First-principles data

r2SCAN+rVV10//rev-vdW-DF2 run on adlayer of IrCp on Si-terminated IrSi(011) (axes b < a < c), A = 1.57 nm² (remark: not checked against measurements; a forced packing, past saturation) finished: mean formation energy per adsorbate at 5.1 per nm², against Ir(s), CH4(g) and H2(g) = 6.72 eV